First-principles data

Formula & Space group & Theory & Result \\
\hline
BiCl$_{3}$ & P$\bar{3}$1m & r²SCAN+rVV10 & Bi 6s PDOS per atom integrated over occupied states 2.0; centroid of the occupied Bi 6s PDOS (E$_{VBM}$ = 0) -8.81 eV; Bi 6p PDOS per atom integrated over occupied states 1.8; Cl 3p PDOS per atom integrated over occupied states 5.4; centroid of the occupied Cl 3p PDOS (E$_{VBM}$ = 0) -1.74 eV \\
YMn2Si & R3m & r2SCAN meta-GGA & Y 4d PDOS per atom integrated over occupied states 2.2; occupied Y 4d band centre relative to E$_{F}$ -2.19 eV; Mn 3d PDOS per atom integrated over occupied states 5.7; occupied Mn 3d band centre relative to E$_{F}$ -3.49 eV; Si 3p PDOS per atom integrated over occupied states 3.4; occupied Si 3p band centre relative to E$_{F}$ -3.35 eV \\